compound; case; method; remark; Cu 2p3/2 core-electron binding energy (CEBE) from E_F on a scale anchored to one measured line [eV]; Cu 2p3/2 CLS relative to the substrate component [eV]; Cu 2p3/2 XPS shift due to initial-state effects, measured from the substrate's own peak [eV]; screening component of the substrate-referenced copper 2p3/2 binding-energy shift [eV]
bare Cu(111); "surface Cu atom (bonded to 9 Cu, and to Si of the adsorbate; level with the adsorbate-free surface's top heavy atom; Cu-Cu 2.50 to 2.59 Å, Cu-adsorbate Si 2.76 Å) beside reacted SiH3Cl (split into ClH2Si (on Cu) and H (on Cu)), coverage 1.14 per nm²"; r²SCAN ΔSCF on r²SCAN+rVV10 geometries; "its lab check passed, but had no case like this; other products may be lower"; 932.62; -0.19; -0.33; 0.14